According to HSE06-D3(BJ)//r²SCAN+rVV10, the reaction N-H* + Ru(EtCp)(NC4H4) → N-Ru(EtCp)* + pyrrole (Ru(EtCp)(NC4H4) = (ethylcyclopentadienyl)(pyrrolyl)ruthenium) on a-Si3N4 with an areal density of 4.3 per nm² for NH2 and 4.3 per nm² for NH (1.16 nm² supercell) (remark: not checked against measurements; its edge-sharing tetrahedra may be unusually reactive; one patch of a glass that a learned potential made; the slab has a lower form) has a reaction energy (from the separated reactants to the adsorbed products) of 0.16 eV, a reaction energy (from the separated reactants to the separated products) of 1.42 eV and a desorption energy of the gaseous product of 1.26 eV.
According to HSE06, Tc on the Mg site in MgO (magnesia) (global-minimum configuration found for each charge state) (remark: not checked against measurements) has a transition level above valence band (+2/+1) of 2.93 eV, a pressure coefficient of the transition level's height above the valence band (+2/+1) of -14 meV/GPa and a pressure coefficient of the transition level's depth below the conduction band (+2/+1) of 79 meV/GPa.
According to PBEsol on r²SCAN geometries, interstitial Mn in TaC (space group Fm-3m) has a magnetic moment of Mn of 0.42 μB.
According to CCSD(T)//ωB97X-D3(BJ), ion-pair production in the gas phase (e + C2H → CH⁺ + C⁻ + e) (parent molecule: ethynyl radical) (remark: not checked against measurements) has a thermochemical threshold energy at 0 K of 16.86 eV.
According to scalar-relativistic r²SCAN, an isolated pair of neutral Mg and Rh atoms (lowest electronic state found, relative to the separate atoms) (remark: not checked against measurements) has an interaction energy (0.5 Å apart) of 1041.8 eV, an interaction energy (0.6 Å apart) of 587.8 eV, an interaction energy (0.7 Å apart) of 354.8 eV, an interaction energy (0.8 Å apart) of 222.4 eV, an interaction energy (0.9 Å apart) of 141.6 eV and an interaction energy (1 Å apart) of 89.72 eV.
According to ωB97M-V//ωB97X-D3(BJ), the gas-phase dissociation RuI2(CO) → RuI2 + CO (remark: not checked against measurements) has a bond dissociation energy at 0 K of 1.39 eV.
At the PBEsol + Boltzmann transport level, Mo(310) (bcc, clean flat surface) ((1×1) slab) (remark: the same calculation in r2SCAN missed its lab check) shows a diffuseness 1 - p of electron scattering (share of drift momentum lost, 0 if specular) of 0.570, an added resistivity times thickness per surface of a thick film (averaged over current directions) of 6.80 μΩ cm nm, an added resistivity times thickness per surface of a thick film (current along [001]) of 7.01 μΩ cm nm, an added resistivity times thickness per surface of a thick film (current along [1-30]) of 6.58 μΩ cm nm, a diffuseness 1 - p of electron scattering (share of drift momentum lost, 0 if specular) (before relaxation) of 0.595 and an added resistivity times thickness per surface of a thick film (if it were fully diffuse) of 11.92 μΩ cm nm.
At the HSE06 level, O2 on S's site in free-standing monolayer 1T-SnS2 (remark: such values missed their lab check) shows a transition level above valence band (+2/0) of 0.57 eV, a transition level below conduction band (+2/0) of 1.95 eV and a transition level relative to the vacuum level (+2/0) of -6.87 eV.
At the rev-vdW-DF2 level, CH2CNHCH* dissociation to CH2CNHC* + H* at the (0001) surface of cobalt (remark: not checked against measurements) shows a reaction energy (each species adsorbed separately) of -0.02 eV.
At the ωB97M-V/SMD//B3LYP-D4 level, the first transition state in the aqueous cleavage of the Si-O bond of Si(C(CH3)3)(OH)2-OSiH3 (a cluster model of a low-k film or a silane's monolayer) by OH⁻ (3 further explicit waters, etchant at 1 mol/L, associative path; at this point: Si-O forms) shows a Si-O Wiberg bond order (bond to the leaving group) of 0.62, an intrinsic atomic orbital charge on the central Si of 1.74 e, an intrinsic atomic orbital charge on the leaving O of -1.03 e and a Si-O Wiberg bond order (forming bond) of 0.24.
According to r²SCAN, Ti on the In site in InP (indium(III) phosphide) (global-minimum configuration found for each charge state) has a relaxation volume (charge 0) of -6.0 Å³, a slope of the formation energy with tensile biaxial strain in the (001) plane (charge 0, minimum over orientations) of 15 meV/%, a slope of the formation energy with tensile biaxial strain in the (001) plane (charge 0, maximum over orientations) of 39 meV/%, a slope of the formation energy with tensile strain under uniaxial stress along [110] (charge 0, minimum over orientations) of 8 meV/% and a slope of the formation energy with tensile strain under uniaxial stress along [110] (charge 0, maximum over orientations) of 20 meV/%.
At the optB88-vdW//r²SCAN+rVV10 level, the reaction [C4H7O]* + Ru(PhEt)(Et-chd) → [C4H7O]Ru(PhEt)* + Et-chd (Ru(PhEt)(Et-chd) = (1-ethyl-1,4-cyclohexadiene)(ethylbenzene)ruthenium) at a full inhibitor layer of butanal (bound by butanal → C4H7O* + ½ H2; 3.8 per nm²), less one molecule per cell, on bare Ru(0001) slab (1.57 nm² supercell) (remark: not checked against measurements; a spectator ligand has slipped on or left its metal) shows a reaction energy (from the separated reactants to the separated products) of -0.28 eV.
At the r²SCAN+rVV10 level, the etch step CH3F(g) → CH3 (on 1 O) + F (on 1 Hf) (CH3F breaking its C-F bond) on unmodified (-111) face of monoclinic-phase HfO2 (1.31 nm² surface cell) (remark: not checked against measurements) shows an adsorption energy before reaction (negative if bound) of -0.79 eV and a reaction energy (from the separated reactants to the product) of -2.07 eV.
According to ωB97M-V/SMD//B3LYP-D4 with no outer waters, the aqueous conversion of [Ni(C2H3O2)2(H2O)3] (distorted octahedral, triplet, ligand bound by 3 carboxyl O) to [Ni(C2H3O2)2(H2O)4] (octahedral, triplet, ligand bound by 2 carboxyl O) (balanced by liquid water; ligand, in any protonation state: acetate) (remark: not checked against measurements) has a standard Gibbs energy change at 25 °C of 2.6 kJ/mol.
According to rev-vdW-DF2, the band of the O-H stretch of OH bonded to Si (2 modes per cell) at the reacting site before the step O-H* + Si(nPr)Cl3 → O-Si(nPr)Cl2* + HCl on α-cristobalite SiO2(101) surface with 4.9 single silanol groups per nm² (cell area 1.6 nm²) (remark: such values missed their lab check in r2SCAN+rVV10) has a harmonic wavenumber (intensity-weighted mean) of 3622 cm-1.
At the r²SCAN-D4//ωB97X-D3(BJ) level, the gas-phase dissociation CuCp(py) → Cu(py) + Cp (py: pyridine) (remark: not checked against measurements) shows a bond dissociation energy at 0 K of 3.31 eV.
At the transition-state theory on HSE06-D3(BJ)//r²SCAN+rVV10 level, the reaction In (second layer) + Si (top layer) → In (top layer) + Si (second layer) (direct exchange between the top two layers; the two bonded atoms swap places directly, with no adatom or vacancy to help) on clean Si(001)-2×1 (2.36 nm² cell) (remark: not checked against measurements; the surface rearranged as it relaxed) shows a log10 of the rate constant of crossing the barrier in s⁻¹ (400 °C) of 4.8, a log10 of the rate constant of crossing the barrier in s⁻¹ (600 °C) of 6.8, a log10 of the rate constant of crossing the barrier in s⁻¹ (800 °C) of 8.0 and a log10 of the rate constant of crossing the barrier in s⁻¹ (1000 °C) of 8.9.
According to DLPNO-CCSD(T)/CBS//B3LYP-D4 plus ωB97M-V/SMD solvation with no outer waters, the displacement of H2O from [Ga(H2O)6]³⁺ by C2H3N3 to form [Ga(C2H3N3)(H2O)5]³⁺ in aqueous solution (ligand, in any protonation state: 1,2,4-triazole) (remark: the same calculation in ωB97M-V/SMD missed its lab check; the method's mean absolute error on like measurements is 9.5 log units) has a log10 of the binding constant at 25 °C of 2.8.
At the r²SCAN level, the Σ25 (430)[001] symmetric tilt grain boundary in diamond-cubic Ge (remark: from thin grains and few k-points, so it can be tenths of an eV off; may depend on the cell's size) shows a highest occupied level relative to the bulk valence band maximum of 0.08 eV and a lowest empty level relative to the bulk conduction band minimum of -0.26 eV.
According to ωB97M-V//ωB97X-D3(BJ), Br⁻ production by DEA to gas-phase TiClBr with TiCl as the neutral fragment (remark: not checked against measurements) has a thermochemical threshold energy at 0 K of 1.06 eV.
At the HSE06 on r²SCAN geometries level, Si-site-doped SiGe (F-43m) with 8.7×10²⁰ Sb atoms per cm³ (3.7% of that sublattice) (ordered alloy phase, periodic dopants in the neutral charge state, undoped r2SCAN lattice vectors, spin-orbit effects omitted) (remark: not checked against measurements) shows a Fermi level above the conduction band edge of 0.269 eV.
According to r²SCAN, an In atom (bonded to 5 O; 3.38 Å from the defect) at interstitial H (charge +1; as a hydroxyl; nearest metals In at 2.5 Å, Zn at 2.5 Å, Zn at 2.7 Å, Zn at 2.7 Å and In at 2.7 Å) in melt-quenched amorphous InGaZnO4 (quench rate 270 K/ps) (remark: not checked against measurements; a learned potential made the glass; without the cell's charged background, about 0.2 eV higher per unit of positive charge; with the core hole its sign may differ) has an initial-state In 1s binding-energy shift (relative to its element's mean in the defect-free film) of -0.18 eV and an initial-state In 1s binding-energy shift (relative to the same atom without the defect) of 0.12 eV.
According to rev-vdW-DF2, Al in place of one Ti atom 4.2 Å below the Si-terminated C49-TiSi2(021) surface (axes a < c < b) (remark: this method missed its lab check on pure metals; the real surface would probably be partly covered by its own adatoms; reference state: metastable, as a structure with a displaced host atom lies lower) has a segregation energy (from the like site 4.5 Å deep, negative if this site is favored) of 0.06 eV.
At the PBEsol level, Cl atom adsorption on the (111) surface of cubic Cu (copper) (space group Fm-3m, cubic) (surface: vicinal (332) (unreconstructed), step: B (close-packed, triangular microfacet), terrace width: 11.7 Å, coverage: 1 Cl/7.6 Å of step, adsorption site: mid-terrace, coordination: 1 Cu_terrace) (remark: not checked against measurements; on a coarse k-mesh; may be a saddle) shows an energy above its best site in the terrace's middle of 0.50 eV.
At the r²SCAN+rVV10 level, single Li atom on freestanding monolayer 1H-WSe2 with one W and three adjacent Se atoms removed from the upper face (adatom site after deposition from below) (remark: this method missed its lab check) shows a height above the sheet's mid-plane of -2.03 Å.
At the r²SCAN ΔSCF level, an O atom (neighbours Zn at 2.08 Å (which has 4 O), In at 2.09 Å (5 O), In at 2.17 Å (5 O), In at 2.37 Å (6 O)) in non-crystalline In-Zn oxide of metal composition In:Zn = 5:1 (quenched, defect-free, sample ID 1) (remark: not checked against measurements; a learned potential made the glass) shows a core-level O 1s binding-energy shift (relative to its element's mean in the defect-free film) of 0.49 eV.
According to ωB97M-V/C-PCM//B3LYP-D4, the cleavage of the Si–N bond of the silicon nitride cluster model Si(NH2)3-NHSiH3 by HCl in aqueous solution (1 M pre-complexed etchant, +3 explicit H2O, associative route) (remark: this method missed its lab check; probably overstates the barrier, as another protonated group would leave first; ωB97M-V's Si-N barriers are far below those from measured etch rates) has a Gibbs energy barrier at 25 °C (largest rise from the reactants or any minimum reached first, even off the path) of 148.8 kJ/mol and a log10 of the Eyring rate per bond in s⁻¹ (25 °C, 1 mol/L of preassociated etchant) of -13.3.
At the RPBE//rev-vdW-DF2 level, the reaction CCHC* → CHC* + C* on Si-terminated HfSi(210) (axes b < c < a) (remark: not checked against measurements; the surface itself rearranges) shows a reaction energy (each species adsorbed separately) of 1.28 eV.
According to PW6B95-D3(BJ)//ωB97X-D3(BJ), the gas-phase ligand exchange Ru(EtCp)2 + Al(CH3)3 → Ru(EtCp)(CH3) + Al(EtCp)(CH3)2 (remark: not checked against measurements) has a reaction enthalpy at 298 K of 292.9 kJ/mol.
According to r²SCAN + a Boltzmann size-effect model, antifluorite diiridium phosphide ((110)-oriented single crystal, current direction [1-10], completely diffuse boundary scattering at the surfaces) (remark: not checked against measurements; its bulk resistivity comes from a calculation that missed its lab check; the lattice has imaginary phonons at 295 K in one or more functionals) has a thin-film resistivity at 295 K (5 nm thick) of 13.9 μΩ cm, a thin-film resistivity at 295 K (10 nm thick) of 9.20 μΩ cm and a thin-film resistivity at 295 K (20 nm thick) of 6.56 μΩ cm.
According to ωB97M(2)//PBE0-D3(BJ), the gas-phase reaction AsMe2(SiH3) → AsMe2 + SiH3 has a bond dissociation enthalpy at 298 K of 269.0 kJ/mol.
At the transition-state theory on ωB97M-V//r²SCAN+rVV10 level, the reaction butanal → C4H8O(H)* (in which the surface's Si-H bond parts, with what it took from the surface in brackets) on H-terminated Si(100)-(2×1), one H per surface dimer atom (A = 1.18 nm², P = 10 Pa) (remark: r2SCAN+rVV10 missed its lab check on sticking probabilities; with estimated vibrations) shows a log10 of the rate constant of the reaction from the adsorbed state in s⁻¹ (250 °C) of -1.6.